rhombohedral Lu2CCl2 (R-3m, #166), pressurized to 1.5 GPa / SevenNet-l3i5+D3(BJ) (machine-learned potential) / min. optical phonon freq. at Γ (imag. as negative) 79.52 cm⁻¹